DFT results

Compound  Space group  Functional  Result  experiment
monoclinic CsF5Re  C2/m, no. 12  DFT (r2SCAN)  density 5.58 g/cm3; formation energy ΔEcp relative to the most competing phases 50 meV/atom; cohesive energy per atom 4.37 eV/atom  -
AlBMo MAB phase  -  DFT (PBE)  density 6.32 g/cm3; formation energy ΔEcp relative to the most competing phases -45 meV/atom; cohesive energy per atom 5.78 eV/atom; density of states at the Fermi energy 0.23 per eV per atom  density = 6.373 g/cm³
cubic Ca2Ge  -  DFT (r2SCAN)  density 2.75 g/cm3; formation energy ΔEcp relative to the most competing phases -75 meV/atom; cohesive energy per atom 3.41 eV/atom  -
NaAg2TaTe4  P-42m  DFT (r2SCAN)  density 4.91 g/cm3; formation energy ΔEcp relative to the most competing phases 17 meV/atom; cohesive energy per atom 3.41 eV/atom  -